LAK on r2SCAN geometries run on amorphous InGaZnO4 generated with a cooling rate of 270 K/ps, In atom (bonded to 6 O; 2.63 Å from the defect) at interstitial H (charge +1; as a hydroxyl; nearest metals Ga at 2.4 Å, In at 2.6 Å, In at 2.8 Å, Zn at 2.9 Å and Ga at 3.1 Å) (remark: such values missed their lab check, which had only other elements; a learned potential made the glass) finished: ¹¹⁵In quadrupolar coupling constant C_Q = 232 MHz